First-principles data

1. single Pt atom adsorbed at an A-type, square-microfaceted step of Rh(111): transition-state theory on RPBE with PBEsol's prefactor (remark: the same calculation in r2SCAN+rVV10 missed its lab check on barriers; the prefactor is assumed, and may be tenfold off) frequency per pathway of exchange descent at the step edge at 25 °C 9400 s⁻¹, frequency per pathway of exchange descent at the step edge at 100 °C 420000 s⁻¹, frequency per pathway of exchange descent at the step edge at 250 °C 3.1e+07 s⁻¹, frequency per pathway of exchange descent at the step edge at 400 °C 3.5e+08 s⁻¹